DFT results

Sr2Pt4Ga3Sn [P-4m2]
functional: DFT (r2SCAN)
remark: metallic, and in good metals electrons carry most of the heat
bulk over shear modulus: 5.74
longitudinal sound speed: 3.52 km/s
transverse sound speed: 1.32 km/s
mean sound speed: 1.50 km/s
Debye temperature: 163 K
minimum lattice thermal conductivity: 0.46 W/(m K)

MnPSe3 [C2/m, No. 12]
functional: r2SCAN+rVV10
bulk over shear modulus: 1.74
longitudinal sound speed: 3.38 km/s
transverse sound speed: 1.93 km/s
mean sound speed: 2.14 km/s
Debye temperature: 222 K
minimum lattice thermal conductivity: 0.49 W/(m K)

Cs2LiY(BH4)6 [Fm-3]
functional: DFT (r2SCAN)
bulk over shear modulus: 1.86
longitudinal sound speed: 3.95 km/s
transverse sound speed: 2.21 km/s
mean sound speed: 2.46 km/s
Debye temperature: 339 K
minimum lattice thermal conductivity: 1.0 W/(m K)

GaIrPtZn [Pmmm, No. 47]
functional: DFT (r2SCAN)
remark: metallic, and in good metals electrons carry most of the heat
bulk over shear modulus: 2.94
longitudinal sound speed: 4.54 km/s
transverse sound speed: 2.20 km/s
mean sound speed: 2.47 km/s
Debye temperature: 305 K
minimum lattice thermal conductivity: 0.86 W/(m K)

AuGaTi [F-43m, No. 216]
functional: DFT (r2SCAN)
bulk over shear modulus: 2.56
longitudinal sound speed: 4.62 km/s
transverse sound speed: 2.34 km/s
mean sound speed: 2.62 km/s
Debye temperature: 296 K
minimum lattice thermal conductivity: 0.74 W/(m K)

Al3AuSc3Sn2 [P-62m, No. 189]
functional: DFT (r2SCAN)
remark: metallic, and in good metals electrons carry most of the heat
bulk over shear modulus: 2.23
longitudinal sound speed: 4.85 km/s
transverse sound speed: 2.57 km/s
mean sound speed: 2.87 km/s
Debye temperature: 315 K
minimum lattice thermal conductivity: 0.75 W/(m K)

MnNi2S6 [C2/m, No. 12]
functional: r2SCAN+rVV10
bulk over shear modulus: 1.81
longitudinal sound speed: 4.38 km/s
transverse sound speed: 2.47 km/s
mean sound speed: 2.75 km/s
Debye temperature: 315 K
minimum lattice thermal conductivity: 0.77 W/(m K)

C16H26N2O7 [P1, No. 1]
functional: r2SCAN+rVV10
bulk over shear modulus: 2.10
longitudinal sound speed: 4.32 km/s
transverse sound speed: 2.33 km/s
mean sound speed: 2.60 km/s
Debye temperature: 385 K
minimum lattice thermal conductivity: 1.2 W/(m K)

argyrodite-type Ag8S6Ti
functional: DFT (r2SCAN)
bulk over shear modulus: 6.01
longitudinal sound speed: 3.22 km/s
transverse sound speed: 1.19 km/s
mean sound speed: 1.35 km/s
Debye temperature: 148 K
minimum lattice thermal conductivity: 0.42 W/(m K)

CsBC3ClF9 [P213]
functional: DFT (r2SCAN)
bulk over shear modulus: 1.93
longitudinal sound speed: 2.38 km/s
transverse sound speed: 1.31 km/s
mean sound speed: 1.46 km/s
Debye temperature: 176 K
minimum lattice thermal conductivity: 0.45 W/(m K)

GdCu2O4 [C2/c]
functional: DFT (r2SCAN)
bulk over shear modulus: 2.59
longitudinal sound speed: 5.91 km/s
transverse sound speed: 2.98 km/s
mean sound speed: 3.35 km/s
Debye temperature: 446 K
minimum lattice thermal conductivity: 1.3 W/(m K)

Ba2GaAsN [P21/m]
functional: r2SCAN+rVV10
remark: metallic, and in good metals electrons carry most of the heat
bulk over shear modulus: 2.02
longitudinal sound speed: 3.78 km/s
transverse sound speed: 2.06 km/s
mean sound speed: 2.30 km/s
Debye temperature: 231 K
minimum lattice thermal conductivity: 0.50 W/(m K)